Simulation summary

## free-standing (001) slab of polar orthorhombic (Pca21) ZrO2 with 6 cation layers, P along [001], 1×2 supercell, 2 each of OH⁻ on the (+) polar surface and H⁺ on the (−) polar surface, Zr-site doping with 2 Y plus 1 O vacancy per 53 Å² supercell, Y in cation layer 1 counted from the (−) surface
PBEsol on r2SCAN+rVV10 geometries results
remark: the same calculation in r2SCAN+rVV10 missed its lab check; includes a lasting rearrangement of the host; the doped film is only metastable with the dopants in the middle; includes a rearrangement of a face with the dopants in the middle
segregation energy from the film's middle (negative if favorable): -0.194 eV per Y